[r2SCAN] CsCl-type RuSi [Pm-3m], (110) surface, 8.2 Å film (remark: doubtful): DOS within ~0.2 eV of EF = 0.407 states/eV per atom
[SevenNet-l3i5 (machine-learned potential)] (010) monoclinic Zn4SSeTe2 surface [No. 8], film 8.3 angstroms in thickness: specific surface energy = 0.2 J/m^2
[PBEsol] Sc4SnO8 [C2/m], neutral O vacancy (next to 1 Sc and 2 Sn), 26-atom cell: average outward relaxation of the first-neighbor shell around the defect = -0.067 Å, max. displacement of host atoms = 0.291 Å
[r2SCAN] rhombohedral CdSnTe3 [No. 160]: DOS within ~0.2 eV of EF = 0.474 states/eV per atom